DFT results

r2SCAN with HSE06 band edges predicts that F<sub>i</sub> in fluoroperovskite CsCaF<sub>3</sub> (in the growth environment that most promotes this defect) has a formation energy with Fermi level at valence band top (charge +1) of 0.93 eV, a formation energy with Fermi level at valence band top (charge 0) of 1.54 eV and a formation energy with Fermi level at valence band top (charge -1) of 4.25 eV.

DFT-r2SCAN gives a (0 0 1)-oriented surface of Sr<sub>2</sub>NbO<sub>3</sub>N (#63) (outermost layer half a plane of ON, subsurface Sr<sub>2</sub>NbO<sub>2</sub>) a filled surface states above valence top of 0.13 eV and a tensile surface stress averaged over directions of 0.3 N/m.

r2SCAN+rVV10 predicts that a (0001)-oriented surface of WMo<sub>3</sub>Se<sub>4</sub>S<sub>4</sub> (#156) (outermost layer S, subsurface Mo, S and Se, from the bulk band edges) has an electron affinity of 4.75 eV.

RPA+ on HSE06's orbitals predicts that diffusion of interstitial In in polar orthorhombic HfO<sub>2</sub> (charge state +1) (remark: this method missed its lab check) has a migration barrier (along [0 0 1]) of 1.40 eV.